{"compound": "monolayer of MoS2, then modified (S replaced by O: 2.9 per nm²)", "system": "recoil ejection of MoO2 from the surface, kick along the outward normal to the group MoO2 as a whole with ligands that it shared with its neighbours, which has 4 Mo-S and 4 O-Mo bonds to the surface and whose Mo lies 1.66 Å below the highest atom, 1.40 nm² cell at 0 K, one trajectory after a recoil of 19.18 eV", "method": "r2SCAN molecular dynamics", "vertical displacement of MoO₂ at 9.85 fs [Å]": 0.510, "vertical displacement of MoO₂ at 23.33 fs [Å]": 1.06, "vertical displacement of MoO₂ at 38.95 fs [Å]": 1.56, "vertical displacement of MoO₂ at 54.53 fs [Å]": 2.02, "vertical displacement of MoO₂ at 75.9 fs [Å]": 2.55, "vertical displacement of MoO₂ at 96.1 fs [Å]": 3.01}